* triclinic AlBr4Hg2K (P1): r²SCAN+rVV10 electron m* at 7° relative to the a axis 0.39 m_e, effective mass of electrons (11° from the normal to the a–c plane) 1.3 m_e, electron effective mass along a direction 26° from the reciprocal axis c* 2.5 m_e
* tetragonal AlLa2Pd3Si4 (P-4m2): DFT-r2SCAN free-carrier plasma frequency 4.40 eV, v_F,rms 6.01 ×10⁵ m/s, ρ_0 × λ 16.7 ×10⁻¹⁶ Ω m², minimum unscreened plasma frequency 2.42 eV, maximum Drude plasma frequency 5.12 eV, figure of merit ρλ along the optimal transport axis 12.8 ×10⁻¹⁶ Ω m²
* trigonal BaF6KTl (P-31c): r²SCAN shifted to the HSE06 gap long-wavelength refractive index 1.47, high-frequency relative permittivity 2.16, real part of the complex refractive index at 589 nm 1.48, long-wavelength birefringence 0.016, birefringence Δn at 589 nm 0.017, ν_d 55
* triclinic CeCuF8Na2 (P-1): DFT-HSE06 largest unsigned sphere-projected magnetic moment among copper sites 0.81 μB
* rhombohedral IrLaSi2 (R-3m): DFT-r2SCAN D(E_F) with spin-orbit interaction 0.36 per eV per atom, cohesive energy with SOC 5.87 eV atom⁻¹
* tetragonal EuSr2Tl3 (P4/mmm): DFT-r2SCAN formation energy -0.52 eV atom⁻¹
* orthorhombic Al3Sc2Zn3 (Amm2): DFT-r2SCAN d_NN(Zn–Al) 2.75 Å, d_NN(Sc–Zn) 2.85 Å, d_NN(Sc–Al) 2.86 Å
* monoclinic Cl6K2NpTl (P21/c): r²SCAN+U local magnetic moment on Np 3.70 μB
* tetragonal Cl6CuHRb2 (I4/mmm): r²SCAN+rVV10 calculated electronic band gap 0.93 eV
* monoclinic O12Ru2Sm5 (C2/m): DFT-HSE06 (remark: 4f levels left out) calculated smallest valence-to-conduction band separation at the same k-point 2.13 eV
* monoclinic ScSe4Ti2 (C2/m): DFT-HSE06 calculated smallest valence-to-conduction band separation at the same k-point 0.88 eV
* Ba3Zr2MoO9 (C2/m): r²SCAN+U bulk elastic modulus 166 GPa